First-principles data

## interstitial O close to the interface of Al2O3 on the As-terminated (001) surface of In0.5Ga0.5As, 3.1 Å into the In0.5Ga0.5As from interface 1, the upper As-terminated (001) face of In0.5Ga0.5As against Al2O3, bonded to 1 As + 1 Ga at charge 0, bonded to 1 Al + 1 Ga at charge -2, Fermi level at the VBM of In0.5Ga0.5As, against O2 molecules
DFT-r2SCAN results
remark: one site in one model; its depth differs with its charge; not checked against measurements
ΔEf, charge state -2: -0.81 eV